First-principles data

HSE06 ΔSCF on r2SCAN geometries gives an O atom (of a hydroxyl; neighbours In at 2.18 Å (which has 5 O), In at 2.26 Å (5 O), In at 2.28 Å (5 O); H at 0.999 Å; 1.0 Å from the defect) at interstitial H (charge +1; as a hydroxyl; nearest metals In at 2.5 Å, In at 2.5 Å, Zn at 2.6 Å, In at 2.7 Å and In at 2.7 Å) in low-density a-InGaZnO4 (ρ = 4.75 g/cm³) (remark: a learned potential made the glass; without the cell's charged background, about 0.2 eV higher per unit of positive charge) an EB(O 1s) − ⟨EB(O 1s, defect-free film)⟩ of 1.74 eV. rev-vdW-DF2//r2SCAN+rVV10 gives the reaction HfCl4 → HfCl3* + Cl* on bare TiN(100) (1.16 nm² cell) (remark: r2SCAN+rVV10 missed its lab check on barriers) a reaction barrier from the adsorbed state of 1.53 eV and an ETS relative to the separated reactants of -1.67 eV.